| Crystal | Symmetry | System | Functional | Result |
|---|---|---|---|---|
| Hg2MgLi3 | P-3m1 | - | r2SCAN | electric field gradient V_zz at Hg 7.49 ×10²¹ V/m²; EFG asymmetry parameter η at the Hg site 0.00 |
| VScTe2O8 | P21/c | vanadium on the Te site, reduced coordinates (0.35, 0.74, 0.28), position 4e | r2SCAN+rVV10 with HSE06 band edges | donor level (+/0) above E_v 2.06 eV; donor level (+/0) below E_c 1.94 eV; acceptor level (0/-) above E_v 3.10 eV; acceptor level (0/-) below E_c 0.90 eV |
| NiP2O7 | P21 | - | r2SCAN+U | 1D u_rms(Ni) at 298 K 0.059 Å; 1D u_rms(P) at 298 K 0.064 Å; 1D u_rms(O) at 298 K 0.089 Å |
| PtNi2 | C2/m | - | r2SCAN | electric field gradient V_zz at Pt 3.69 ×10²¹ V/m²; EFG asymmetry parameter η at the Pt site 0.33 |